First-principles data

extra oxygen atom in an interstitial position near the SiO₂/SiC(112̄0) boundary (4H polytype), 1.4 Å into the 4H-SiC from interface 1, bonded to 2 Si at charge +2, bonded to 3 Si at charge -2; HISS (remark: one site in one model; shallow levels aren't counted; includes a wider rearrangement of the stack; its rebonding leaves an atom further out short of a bond; the defect moves or rebonds away from this site); stable charge state at the VBM of 4H-SiC 2 e; thermodynamically stable charge state with the Fermi level at the 4H-SiC CBM 0.00 e